Task: estimate the DFT (LDA) result for the (110) facet of V-Cr-Mn compound V4CrMn (P4/mmm) (6.1 Å film) (remark: doubtful: it includes the strain energy of another functional's geometry).
Answer: surface energy σ 3.51 J m⁻²

Task: estimate the vdW-DF2 result for the (10-10) facet of Y-Fe-Al compound Y2Fe3Al (P6_3/mmc) (8.9 Å film) (remark: doubtful: it includes the strain energy of another functional's geometry).
Answer: surface energy σ 1.16 J m⁻²

Task: estimate the DFT-HSE06 result for the niobium iron silicide Nb5Fe4Si4 (I4/m).
Answer: density of electronic states g(E) within roughly 0.4 eV on either side of the Fermi level 0.426 states/eV per atom

Task: estimate the r2SCAN+D3(BJ) result for N replacing S in MoSTe (P6_3mc) (1 in 8) (remark: doubtful: the moment doesn't fit the electron count, so bands are partly filled on this k-mesh).
Answer: total spin magnetic moment of the cell 0.558 Bohr magnetons and largest atomic spin magnetic moment 0.134 Bohr magnetons

Task: estimate the TM result for V7Ge (I4/mmm).
Answer: density of electronic states g(E) within roughly 0.2 eV on either side of the Fermi level 1.353 states/eV per atom

Q: What does r2SCAN+D3(BJ) give for a neutral Se vacancy (site 1 of 5) in Ti2Pt2Se5Te3 (P3m1) (36-atom cell, from the pure elements) (remark: doubtful: it includes the strain energy of another functional's geometry)?
A: The formation energy is 1.75 eV.

Q: What does GFN1-xTB (tight binding) give for the Ti-Sn compound Ti17Sn (Pmmm) (middle pair)?
A: The pair binding energy (negative = bound) is 0.225 eV.

Q: What does DFT-r2SCAN give for Mn3O4 (I41/a)?
A: The unit-cell parameter a is 6.115 Å and the unit-cell parameter c is 8.247 Å.